Calculated properties

C26H22Cl2IrN6 (space group P-1, No. 2) by r2SCAN+rVV10 -> mean Ir Bader volume 13.6 Å3, mean C Bader volume 11.0 Å3, mean N Bader volume 12.8 Å3, mean H Bader volume 6.4 Å3, mean Cl Bader volume 30.6 Å3
MnSrRbBr5 (space group C2/c, No. 15) by r2SCAN+U+rVV10 -> mean Rb Bader volume 30.4 Å3, mean Sr Bader volume 19.6 Å3, mean Mn Bader volume 15.3 Å3, mean Br Bader volume 45.1 Å3
Al2GaCa (space group Pnma, No. 62) by DFT (r2SCAN) -> mean Ca Bader volume 15.1 Å3, mean Ga Bader volume 34.7 Å3, mean Al Bader volume 18.7 Å3
RhY6Te2 (space group P-62m, No. 189) by r2SCAN+rVV10 -> mean Y Bader volume 20.5 Å3, mean Rh Bader volume 36.2 Å3, mean Te Bader volume 39.4 Å3
Al3CuPd2La3 (space group P-62m, No. 189) by DFT (r2SCAN) -> mean La Bader volume 22.2 Å3, mean Pd Bader volume 25.9 Å3, mean Cu Bader volume 22.8 Å3, mean Al Bader volume 18.5 Å3
YTm2Na3O6 (space group C2/m, No. 12) by DFT (r2SCAN) -> mean Na Bader volume 8.4 Å3, mean Tm Bader volume 12.3 Å3, mean Y Bader volume 12.4 Å3, mean O Bader volume 16.4 Å3
Zr3MgN4 (space group I4/mmm, No. 139) by DFT (r2SCAN) -> mean Mg Bader volume 4.7 Å3, mean Zr Bader volume 11.2 Å3, mean N Bader volume 13.8 Å3
LaSO4Br (space group C2/m, No. 12) by DFT (r2SCAN) -> mean La Bader volume 19.3 Å3, mean S Bader volume 3.4 Å3, mean Br Bader volume 35.0 Å3, mean O Bader volume 15.7 Å3
Sn2Ca6NCl (space group Fm-3m, No. 225) by r2SCAN+rVV10 -> mean Ca Bader volume 15.2 Å3, mean Sn Bader volume 60.7 Å3, mean N Bader volume 18.3 Å3, mean Cl Bader volume 25.8 Å3
Rb3TeF7 (space group P4/mbm, No. 127) by DFT (r2SCAN) -> mean Rb Bader volume 26.8 Å3, mean Te Bader volume 13.0 Å3, mean F Bader volume 17.1 Å3
Au2CaSr (space group P4/mmm, No. 123) by DFT (r2SCAN) -> mean Sr Bader volume 19.5 Å3, mean Ca Bader volume 13.7 Å3, mean Au Bader volume 34.3 Å3
Ti4V2In5 (space group P2/m) by DFT (r2SCAN) -> mean Ti Bader volume 13.0 Å3, mean V Bader volume 16.1 Å3, mean In Bader volume 24.6 Å3